Computed values

DFT (PBEsol) gives a slab model of the (001) surface of NiTi3 (about 8 Å thick, with Pt for the outermost Ni) a nearest-neighbor distance averaged over all atoms of 2.539 angstrom, a geometric thickness (center to center of the outermost atoms) of 6.218 angstrom and a separation between a replacement atom and the closest atom in the rest of the thin film of 2.513 angstrom.

r²SCAN+D4 predicts that the neutral N_i defect in AgSr4 (Pm-3m, No. 221) (35-atom cell) has a density of states N(E) averaged over approximately E_F ± 0.4 eV of 0.904 states/eV per atom.

DFT (PBEsol) predicts that the neutral V_Ta defect in TaTi4Ge3 (I4/mcm, No. 140) (32-atom cell, from the pure elements) has a defect formation enthalpy ΔH_f of 2.01 eV.

MVS predicts that a neutral Ge-on-Si antisite (4-fold site) in La2Ni4GeSi3 (P-4m2) (30-atom cell) has a density of states N(E) averaged over approximately E_F ± 0.4 eV of 0.619 states/eV per atom.

BEEF-vdW gives In2AuNi5 (I4/mmm, No. 139) a magnetization M of 0.04 μB/atom.

PET-OMat-S (machine-learned potential) gives Cu3CoMg2O6 (Pm, No. 6) a Voigt–Reuss–Hill shear modulus of 50.15 GPa, a Young's modulus (Voigt–Reuss–Hill average) of 125.4 GPa, a highest zone-center phonon frequency of the computed cell of 541.2 1/cm, a Poisson's ratio (Hill) of 0.250, a longitudinal sound velocity v_l (polycrystalline) of 5.313 km/s and a transverse wave speed c_T in a polycrystalline solid of 3.068 km/s.

DFT (PBEsol) gives VCsN2 (Fd-3m, No. 227) a cell volume per atom of 17.7 Å3/atom.

PET-MAD-S 1.6 (machine-learned potential) gives PtPd3Lu4Si4 (C2, No. 5) a Voigt–Reuss–Hill shear modulus of 35.40 GPa, a Young's modulus (Voigt–Reuss–Hill average) of 96.17 GPa, a highest zone-center phonon frequency of the computed cell of 362.0 1/cm, an enthalpy of mixing ΔH_mix from the I41md end members LuPtSi and LuPdSi of 0.311 meV atom⁻¹, a Poisson's ratio (Hill) of 0.358 and a longitudinal sound velocity v_l (polycrystalline) of 4.069 km/s.

r²SCAN+D3(BJ) gives BeGeSb2 (I-42d, No. 122) a computed bandgap energy of 0.19 eV.

r2SCAN meta-GGA gives In2CuAgTe2S2 (Fmm2, No. 42) a mass density of 5.508 g/cm³, a nearest-neighbor distance averaged over all atoms of 2.472 angstrom, a unit-cell parameter a of 8.394 angstrom, a cell length b of 8.650 angstrom, a c of 11.96 angstrom and a mean nearest-neighbour (NN) distance of sulfur for a coordination number of 4 of 2.494 angstrom.

r2SCAN meta-GGA predicts that the W_Ti defect (12-fold site) in Ga2Ti6C (P4/mmm, No. 123) (1 in 24) has a unit-cell parameter a of 4.125 angstrom, a c of 7.952 angstrom, an avg. dopant–NN distance (12 neighbors) of 2.827 angstrom and a change in average atomic volume of -0.418 %.

vdW-DF-C09 predicts that the (110) surface of TiTa2 (I4/mmm) (13.9 Å film) has an E_surf of 2.64 J m⁻².

HSE06 hybrid DFT gives the (010) surface of MnFe3Co (Imm2) (5.2 Å film) a density of states N(E) averaged over approximately E_F ± 0.2 eV of 0.268 states/eV per atom and a near-E_F spin polarization of -0.46 %.

TASK gives a (010)-oriented Al3InSb4 surface (Cm, No. 8) (11.1 Å film) an ionization energy of 5.03 eV.

HSE06 hybrid DFT gives a (110)-oriented Pb4GeTe5 surface (I4, No. 79) (14.2 Å film) an ionization energy of 4.80 eV.

MS2 predicts that a (010)-oriented SnLiBr3 surface (P2_1/m, No. 11) (8.6 Å film) has an ionization energy of 6.31 eV.

r²SCAN+D3(BJ)-ATM gives the (010) surface of Li2BrI (Cm) (8.6 Å film) an ionization energy of 6.94 eV.

HSE12s gives a (010)-oriented HgRbF2Br surface (P2_1/m, No. 11) (9.7 Å film) a computed direct band gap of 4.130 eV.

DD-RSH-CAM predicts that the neutral F_i defect in IrCdRbCl6 (P312, No. 149) (27-atom cell) (remark: doubtful) has a computed largest spacing between adjacent energy levels near the Fermi level of 2.420 eV and a computed E_LUMO − E_HOMO of 2.420 eV.

DFT-LDA gives a neutral Zn-on-Mo antisite in ZnMoN2 (P63mc) (32-atom cell, from the pure elements) (remark: doubtful: it includes the strain energy of another functional's geometry) a defect formation enthalpy ΔH_f of 5.81 eV.

r²SCAN+SOC predicts that a (110)-oriented AuIrTi4 surface (P4/mmm, No. 123) (4.3 Å film) has a density of states N(E) averaged over approximately E_F ± 0.2 eV of 1.565 states/eV per atom.

PBEsol+D3(BJ) gives Mg2SeI2 (P-3m1, No. 164) a computed bandgap energy of 2.30 eV.

DFT (PBEsol) predicts that PtCo6Ir (P-6m2, No. 187) has a density of states N(E) averaged over approximately E_F ± 0.4 eV of 1.113 states/eV per atom, a near-E_F spin polarization of -15.84 % and a largest single-site spin moment (m_max) of 1.679 μB.

SevenNet-0 (machine-learned potential) gives Ga3VHf4 (I4/mcm, No. 140) (remark: without LO-TO splitting) a highest phonon wavenumber at q = 0 (without LO–TO splitting) of 226 1/cm.